Crystal, Space group, System, Functional, Remark, Result
monoclinic hafnium oxide, P2_1/c, "Mg_{Hf}–Y_{Hf}, charge state -1", r2SCAN meta-GGA, such values missed their lab check, "initial-state O 1s core-level binding energy shift relative to the pristine crystal for an atom 3.0 Å from the defect center -0.57 eV; initial-state O 1s ΔBE referenced to the defect-free host (1 atom, distance to defect center 3.1 Å, algebraic minimum over 2 nonequivalent sites at that distance) -0.60 eV; O 1s BE shift vs. defect-free bulk in the initial-state approximation (single atom 3.1 Å from the defect centre, higher-valued of 2 environments at this distance) -0.39 eV; initial-state O 1s core-level binding energy shift relative to the pristine crystal for an atom 3.2 Å from the defect center -0.29 eV; initial-state O 1s core-level binding energy shift relative to the pristine crystal for an atom 3.8 Å from the defect center -0.42 eV; initial-state O 1s core-level binding energy shift relative to the pristine crystal for an atom 3.9 Å from the defect center -0.30 eV"
bixbyite yttrium oxide, -, "Cu_{Y} defect, charge +2, spin 1, on the Y site with 6 O at a mean 2.28 Å, about C1 symmetry, nucleus: O with 1 Cu at 1.90 Å and 3 Y at 2.30 to 2.51 Å, 2.94 Å from the atom with the most spin", DD-PBE0 on HSE06 geometries, "a lower, rearranged state exists", isotropic ¹⁷O hyperfine constant A_iso -2.77 MHz; ¹⁷O dipolar hyperfine coupling T (A∥ = a_iso + 2T) -2.98 MHz; electric quadrupole interaction constant eQV_zz/h of O-17 -7.09 MHz; N↑ − N↓ in the atom's Voronoi cell 0.032 electrons
the reaction Ni(EtCp)2* → Ni(cyclo[C(CHCH3)CHCHCHCH])(EtCp)* + H* on Ni/Si-terminated NiSi(111) precovered with 3.9 CH3 per nm², -, 1.54 nm² cell, harmonic transition-state theory on rev-vdW-DF2, "this method missed its lab check on clean surfaces' barriers; may be too fast, as any rise to the separated fragments isn't counted", log10 of the forward rate coefficient in s⁻¹ at 200 °C 4.6; log10 of the forward rate coefficient in s⁻¹ at 300 °C 6.2; log10 of the forward rate coefficient in s⁻¹ at 400 °C 7.3
Si–C bond cleavage by aqueous OH⁻ in the low-k organosilicate cluster model Si(OH)3-CH3, -, "1 M etchant, 4 more waters treated explicitly, associative channel", DLPNO-CCSD(T)/CBS//B3LYP-D4 plus ωB97M-V/SMD solvation, "this method missed its lab check; the change with temperature is unreliable; B3LYP-D4 and ωB97M-V disagree, so the saddle may be misplaced", "log₁₀(k_TST/s⁻¹) per bond (80 °C, [etchant] = 1 M) -7.3"
gas-phase insertion reaction of SiHCl with SiF4 giving SiHClFSiF3, -, -, CCSD(T)//ωB97X-D3(BJ), -, ΔH of reaction at 298 K -147.4 kJ/mol
Si-N cleavage reaction in silicon nitride wet etching by aqueous HF2⁻ (model cluster Si(OH)3-NH2), -, "no explicit water beyond the model, etchant concentration 1 mol·L⁻¹, associative mechanism", ωB97M-V/C-PCM//B3LYP-D4, "this method missed its lab check; with so few waters the separated reactants lie too high, so the etchant seems too reactive", "ΔG(separated reactants → reactant complex) at 25 °C -2.2 kJ/mol; Gibbs free energy of the first transition state (Si-F bond formation) relative to the separated reactants at 25 °C 39.0 kJ/mol; relative Gibbs energy of intermediate 1 (adduct, 25 °C, separated reactants = 0) 13.9 kJ/mol; relative Gibbs energy of TS2 (hydrogen transfer, 25 °C, separated reactants as zero) 50.3 kJ/mol; free energy of intermediate 2 (an adduct) with respect to the isolated reactants at 25 °C -10.3 kJ/mol; ΔG(TS3, Si–N cleavage) vs. separated reactants at 25 °C -2.1 kJ/mol"
R3m InGaZnO4 with 11.1% of the In atoms replaced by V (1.4×10²¹ cm⁻³), -, "layered Ga/Zn ordering, periodically repeated neutral impurities of C_s symmetry, r2SCAN lattice of the pure host crystal, spin-orbit coupling not included", r2SCAN meta-GGA, "not checked against measurements; another form is close in energy, and other methods may prefer it; the relaxation didn't fully converge", "mean energy of the lowest V d minority-channel level in the conduction band above the VB edge 3.75 eV; minimum energy of the lowest spin-minority V d level in the CB, measured from the valence band maximum 3.66 eV; upper edge of the lowest minority-spin V d band in the conduction band, above the VBM 3.84 eV; occupation of the lowest minority-spin V d level in the conduction band 0.0 %; V weight of the lowest minority-spin V d level in the conduction band 70 %"
aluminum, Fm-3m, "kink in the close-packed type-B ledge, whose riser is a triangular microfacet, on the (111) surface, Al atom with coordination number 8 (cutoff 3.41 Å) on the unreconstructed (13 15 7) vicinal surface, kink spacing 9.9 Å, terrace width 8.2 Å", DFT (PBEsol), -, outward displacement from the bulk position normal to the vicinal surface 0.01 Å; average bond length change relative to bulk -0.1 %
fragmentation SiIN(CH3)2(a) → N(CH3)2(a) + SiI(a) on (210)-oriented HfSi with silicon termination (axis convention b < c < a), -, -, harmonic transition-state theory on r2SCAN+rVV10//rev-vdW-DF2, the same calculation in rev-vdW-DF2 missed its lab check on barriers, log10 of the forward rate coefficient in s⁻¹ at 200 °C 3.0; log10 of the forward rate coefficient in s⁻¹ at 300 °C 4.8; log10 of the forward rate coefficient in s⁻¹ at 400 °C 6.1; log10 of the reverse reaction rate per site in s⁻¹ at unit coverages and 300 °C 8.5
rhombohedral aluminum fluoride, -, Au_{i} defect, r2SCAN with HSE06 band edges, a lower state may be missing; a charge may not be stable, ZPL (h⁺ capture at q = 0) 7.17 eV; Franck–Condon relaxation energy on hole trapping by the 0 charge state 1.61 eV; mean phonon energy ħω for hole capture at q = 0 62 meV; lower bound to the Huang-Rhys S factor for hole capture at a centre in charge state 0 26.1; classical hole capture barrier from the configuration coordinate diagram (initial charge 0) 4.78 eV; emission FWHM at 300 K for hole capture in charge state 0 0.82 eV
"cyclohexa-1,3-diene on Ru(0001) pre-covered with CH2CHCHCH2 at 2.0 per nm²", -, "1.02 nm² cell, chd: 1,3-cyclohexadiene", rev-vdW-DF2, this method missed its lab check on clean surfaces, adsorption energy (negative values indicate binding) -1.97 eV; adsorption energy relative to that on the clean surface (positive = destabilized) 0.50 eV
amorphous In-Zn-O with In:Zn = 5:1, -, "O atom (bonded to 3 In at 2.09 to 2.13 Å) (the lower in coupling of 2 such), defect-free, melt-quenched sample 6", HSE06 on r2SCAN geometries, such values missed their lab check; a learned potential made the glass, ¹⁷O NMR quadrupolar coupling parameter C_Q 3.72 MHz
niobium, Im-3m, "substitutional Re (Nb site) at the 1/2⟨111⟩ dislocation of edge character, Burgers vector b = 1/2⟨111⟩, ξ = ⟨112⟩, glide on (110), linear defect density of 1 per 8.0 Å", RPBE on PBEsol geometries, "the same calculation in r2SCAN missed its lab check in other metals; only the best place tried, as it's hardly bound or is repelled", "segregation energy to the dislocation, sign chosen so that positive means attraction -0.06 eV"
rutile (titanium dioxide), -, "Re_{Ti} defect, charge 0, spin 3/2, about D2h symmetry, nucleus: O with 3 Ti at 1.92 to 2.00 Å, 4.62 Å from the atom with the most spin, mean of 4 alike", PBEsol on HSE06 geometries, -, isotropic ¹⁷O hyperfine constant A_iso -0.13 MHz; ¹⁷O dipolar hyperfine coupling T (A∥ = a_iso + 2T) -0.18 MHz; N↑ − N↓ in the atom's Voronoi cell 0.003 electrons
wurtzite aluminum nitride, -, "Ti_{Al} defect, charge 0, spin 1/2, about Cs symmetry, nucleus: Al with 4 N at 1.87 to 1.90 Å, 3.13 Å from the atom with the most spin, mean of 2 alike", PBEsol on HSE06 geometries, -, N↑ − N↓ in the atom's Voronoi cell 0.004 electrons
adsorbate-free W(110), -, "Cl atom (bonded to Si, and to W of the surface; one of 3 alike) of intact adsorbed SiCl4, surface concentration Γ = 0.88 nm⁻²", PBEsol ΔSCF on r2SCAN+rVV10 geometries, "not checked against measurements; at best metastable, as a reacted form is lower", Cl 2p3/2 binding energy shift relative to Cl bonded to Si in gas-phase SiCl4 (work function of the adsorbate-free surface added) -1.17 eV
adsorbate-free Mo(110), -, "band of the symmetric C-H stretch of CH3 bonded to C (2 modes per cell) at the reacting site after the step AlMe2(OiPr) → AlMe(OiPr)* + Me*, supercell cross-section 1.1 nm²", r2SCAN+rVV10, the product may have lower forms, d_avg of the bonds involved in the stretching mode 1.094 Å; Cartesian interatomic force constant along the bond 29.4 eV/Å²
Ga on As's site near the interface of Al2O3 on In0.5Ga0.5As(110), -, "9.1 Å into the In0.5Ga0.5As from interface 2, the lower (110) face of In0.5Ga0.5As against Al2O3, at a site bonded to 2 Ga + 2 In", HSE06 hybrid DFT, one site in one model; this method missed its lab check; includes rebonding, "ε_vert(-1→-2) − E_VBM(In0.5Ga0.5As) 0.86 eV; structural relaxation energy after vertical charging, q = -1 to q = -2 0.34 eV; mass-weighted atomic displacement on charge capture or emission, ΔQ (-1/-2) 9.3 amu^½ Å"
amorphous In-Ga-Zn oxide (In:Ga:Zn = 2:3:1), -, "Ga atom (bonded to 5 O; 3.68 Å from the defect) at an O vacancy holding one H (charge +1; as H on metal; the missing O was bonded to 1 In, 2 Ga and 1 Zn; nearest metals Ga at 2.0 Å, Zn at 2.1 Å, In at 2.3 Å, Ga at 2.4 Å and Ga at 3.4 Å)", HSE06 on r2SCAN geometries, such values missed their lab check; a learned potential made the glass; includes a lasting rearrangement of the glass, ⁷¹Ga C_Q 12.6 MHz
C, Fd-3m, "B on C's site next to S on C's site, charge 0, spin 1/2, about Cs symmetry, nucleus: S with 3 C at 1.70 to 1.76 Å and 1 B at 1.72 Å, part of the defect and with the most spin", HSE06 hybrid DFT, the isotropic part lacks core polarization, ³³S HFC tensor principal component (smallest in magnitude) 50.0 MHz; principal component of A(³³S) with the second-largest magnitude 53.6 MHz; largest-magnitude principal value of the ³³S hyperfine tensor 137 MHz
protonolysis reaction TiCl4(g) + PH3(g) → Ti(PH2)Cl3(g) + HCl(g), -, -, transition-state theory with Eckart tunneling on PBE0-D3(BJ)//ωB97X-D3(BJ), the same calculation in ωB97M-V missed its lab check on rates, log₁₀ of the rate coefficient in cm³ molecule⁻¹ s⁻¹ at 100 °C in the high-pressure limit -31.4; log₁₀ of the rate coefficient in cm³ molecule⁻¹ s⁻¹ at 200 °C in the high-pressure limit -27.5; log₁₀ of the rate coefficient in cm³ molecule⁻¹ s⁻¹ at 300 °C in the high-pressure limit -24.8; log₁₀ of the rate coefficient in cm³ molecule⁻¹ s⁻¹ at 400 °C in the high-pressure limit -22.9
bare Ni(111) substrate, -, "ordered monolayer of the phosphonic acid C8H19O3P (R-PO(OH)2 → RPO3H* + ½ H2, R = octyl), packing density 4.81 molecules/nm², 1 per supercell", rev-vdW-DF2, this kind of calculation missed its lab check; such tilts were far too large, θ_tilt of the chains (vs surface normal) 20 deg
OsSi, Pm-3m, "free-standing 0.94 nm diameter [100] nanowire, 16 atoms per repeat, as Os8Si8", RPBE on rescaled r2SCAN geometries, not checked against measurements, "energy per atom relative to the bulk crystal at 0 K 0.719 eV/atom; energy relative to bulk, normalised to the nominal surface area (T = 0 K) 2.08 J/m2"
amorphous In-Ga-O with In:Ga = 1:1, -, "O atom (bonded to 3 In and 1 Ga at 2.09 to 2.26 Å), defect-free, melt-quenched sample 6", r2SCAN meta-GGA, "such values missed their lab check; a learned potential made the glass; the sign means little, as η is near 1", ¹⁷O NMR quadrupolar coupling parameter C_Q -2.09 MHz; EFG asymmetry parameter η 0.98
baddeleyite (zirconia), -, "N_{O}–Nb_{Zr}, charge +1, spin 1/2, on the O site with 3 Zr at a mean 2.09 Å, about C1 symmetry, nucleus: Zr with 6 O at 2.03 to 2.27 Å and 1 N at 2.25 Å, 2.25 Å from the atom with the most spin", HSE06 hybrid DFT, this charge is never the stable one, N↑ − N↓ in the atom's Voronoi cell -0.008 electrons; integrated s spin density inside the atomic PAW sphere -0.002 electrons; N_d↑ − N_d↓ in the atom's PAW sphere -0.008 electrons
the reaction MeCpH* → (MeCp)* + H* on Si-terminated ZrSi2(021) (axes c < a < b), -, MeCpH: 1-methylcyclopentadiene, harmonic transition-state theory on rev-vdW-DF2, this method missed its lab check on barriers, "log10 of the forward rate coefficient in s⁻¹ at 200 °C 7.2; log10 of the forward rate coefficient in s⁻¹ at 300 °C 8.4; log10 of the forward rate coefficient in s⁻¹ at 400 °C 9.3; log10 of the reverse reaction rate per site in s⁻¹ at unit coverages and 300 °C 5.3; log10 γ at 300 °C, γ = reaction probability per gas-surface collision 0.0"
"initially bare Si(111), with adatoms and rest atoms (2×2), after adsorbing 2.6 Br per nm²", -, 1.53 nm² cell, r2SCAN+rVV10, this method missed its lab check on level shifts, "vacuum level shift relative to the unmodified surface, referenced to the electrostatic potential deep in the slab 0.29 eV"
O_i point defect near the interface of a-ZrO2 on a-Al2O3, -, "located 0.2 Å from interface 2 within a-Al2O3, at q = 0 bonded to 1 Al + 1 O + 2 Zr, at q = -2 bonded to 2 Al + 1 Zr", HSE06 hybrid DFT, one site in one model, "net spin moment of the cell at charge 0 0.00 Bohr magnetons; nearest-neighbor distance of the O atom, to O, charge state 0 1.443 Å; q_IAO(O), charge state 0 -0.42 e"
"S-covered TiN(100) at a coverage of 8.4 S atoms/nm², starting from the clean surface", -, "removal of one surface atom as Ti(g), 0.71 nm^2 surface supercell", RPBE//r2SCAN+rVV10, "not checked against measurements; a rebuilt layer, which a real surface needn't reach; an upper bound; the slab may be too thin", "lowest-energy removal cost among the sites examined, any ligands taken off the surface 8.18 eV"
bare Rh(111) substrate, -, "ordered monolayer of the carboxylic acid C7H6O2 (R-COOH → RCOO* + ½ H2, R = phenyl), packing density 3.22 molecules/nm², 1 per supercell", rev-vdW-DF2, not checked against measurements, reaction energy per molecule relative to the uncoated surface and gas-phase molecules (negative = favorable) -1.09 eV; reaction energy per unit area relative to the uncoated surface and gas-phase molecules (negative = favorable) -3.5 eV/nm²; work function Φ of the uncoated substrate 5.46 eV
reaction AlH(Cp)* → AlH* + (Cp)* on Al/Rh-terminated RhAl(110), -, -, harmonic transition-state theory on r2SCAN+rVV10//rev-vdW-DF2, "the same calculation in rev-vdW-DF2 missed its lab check on barriers; an adsorbate's ring lies on the surface, and has nearly left its metal", log10 of the forward rate coefficient in s⁻¹ at 200 °C 9.7; log10 of the forward rate coefficient in s⁻¹ at 300 °C 10.3; log10 of the forward rate coefficient in s⁻¹ at 400 °C 10.8
ZnSe (F-43m) with P on 3.12% of the Se sites (6.9×10²⁰ cm⁻³), -, "periodic array of neutral dopants, at the undoped r2SCAN lattice", r2SCAN meta-GGA, not checked against measurements, spin-orbit correction to the Fermi level's depth below the valence band maximum of the undoped host with rigid bands at the same hole density 0.086 eV